At the r2SCAN+rVV10 with HSE06 band edges level, an As vacancy in CdAlAsSe [R3m] (optimal growth conditions for forming the defect) (remark: further charges may be stable) shows a defect formation energy at mid-gap of 3.00 eV.
At the r2SCAN+rVV10 with HSE06 band edges level, a Sb vacancy in Ba$_{3}$Sr$_{3}$Sb$_{2}$N$_{2}$ [P6$_{3}$/mmc] (2a position (0, 0, 0), optimal growth conditions for forming this defect) (remark: further charges may be stable) shows a defect formation energy at mid-gap of 0.18 eV.
According to r2SCAN+rVV10, a (001)-oriented surface of magnesium cadmium telluride (MgCd$_{4}$Te$_{5}$) [I$\bar{4}$m2] (outermost layer half a plane of Cd, subsurface Te, Cd, Te, Cd, Te and Mg and, on the other side, outermost layer half a plane of Cd, subsurface Te, Cd, Te and Mg) has a γ$_{avg}$ of 0.45 J/m2 and an azimuthally averaged mean surface stress (tensile > 0) of 0.1 N/m.
At the r2SCAN meta-GGA level, a (100)-oriented surface of BaPt$_{2}$InSn intermetallic [P2$_{1}$/m] (outermost layer Sn, subsurface Pt) shows a change in distance of the outermost Sn atoms from the slab midplane on relaxation of 0.08 Å.
According to r2SCAN+rVV10 with HSE06 band edges, a Br vacancy in ThNBr [P4/nmm] (remark: further charges may be stable) has a zero-phonon line (ZPL) for hole capture at q = 0 of 2.76 eV, a reorganisation energy λ for hole capture by a centre of charge 0 of 0.52 eV, an average phonon energy ⟨ħω⟩ for hole trapping at a defect of charge 0 of 42 meV, a lower limit on the Huang–Rhys factor for hole capture by a center of charge 0 of 12.3, a classical energy barrier for hole capture by multiphonon emission at charge 0 of 2.41 eV and a luminescence band maximum for radiative capture of a hole by the defect with charge 0 of 2.24 eV.
At the HSE06 hybrid DFT level, a (101)-oriented surface of strontium chromium fluoride (SrCrF$_{4}$) [I4/mcm] (outermost layer F, subsurface Cr, from the bulk band edges) shows an electron affinity χ of 1.76 eV.
According to HSE06 hybrid DFT, a (001)-oriented surface of BaPt(PO$_{4}$)$_{2}$ [C2/m] (outermost layer half a plane of Ba, subsurface O, from the bulk band edges) has an IP of 4.18 eV.
At the r2SCAN+rVV10 level, a (001)-oriented surface of Ba$_{4}$In$_{2}$Te$_{2}$S$_{5}$ [P4/mbm] (outermost layer half a plane of Te, subsurface In) shows an E$_{surf}$ of 0.81 J/m2.
According to r2SCAN with HSE06 band edges, Cr on Ga's site in CuPt-ordered Ga2AsP [R3m] (site 3a at 0 0 0) has an ε(+/0) − E$_{v}$ of 0.32 eV, an E$_{c}$ − ε(+/0) of 1.53 eV, an ε(0/-) − E$_{v}$ of 0.99 eV, an E$_{c}$ − ε(0/-) of 0.87 eV, an ε(-/2-) − E$_{v}$ of 1.69 eV and an E$_{c}$ − ε(-/2-) of 0.17 eV.
According to r2SCAN+rVV10, a random alloy of Mg0.244Zn0.756Se [F-43m] has a mean nearest-neighbor Mg–Se bond distance of 2.54 Å and a mean nearest-neighbor Zn–Se bond distance of 2.45 Å.
According to r2SCAN meta-GGA, a (101)-oriented surface of iridium silicide (Ir$_{3}$Si) [I4/mcm] (outermost layer Ir, subsurface IrSi) has a change in distance of the outermost Ir atoms from the slab midplane on relaxation of -0.14 Å.
According to HSE06 hybrid DFT, a (100)-oriented surface of Cd$_{2}$Sn$_{2}$SbP$_{3}$ [C2] (outermost layer half a plane of P, subsurface Cd, from the bulk band edges) has an electron affinity χ of 4.57 eV.
According to r2SCAN meta-GGA, a (001)-oriented surface of cobalt gallium germanide (Co$_{4}$Ga$_{3}$Ge) [P4/mmm] (outermost layer half a plane of Ge, subsurface Co) has an isotropic part of the surface stress tensor (positive for tension) of 2.6 N/m.
According to r2SCAN+U, a (001)-oriented surface of Sr$_{2}$Mn(PO$_{4}$)(P$_{2}$O$_{7}$) [P2$_{1}$/c] (outermost layer half a plane of O, subsurface half a plane of O and P) has a local magnetic moment of the topmost Mn atoms of 3.38 μ_B.
At the r2SCAN with HSE06 band edges level, La replacing Ca in okayamalite (Ca$_{2}$SiB$_{2}$O$_{7}$) shows an ε(+/-) − E$_{v}$ of 6.18 eV, an E$_{c}$ − ε(+/-) of 1.54 eV, an ε(-/3-) − E$_{v}$ of 6.84 eV and an E$_{c}$ − ε(-/3-) of 0.88 eV.
According to r2SCAN+U, Bi2FeSbO8 [Cmmm] has a total magnetic moment per atom of 0.35 μ_B/atom.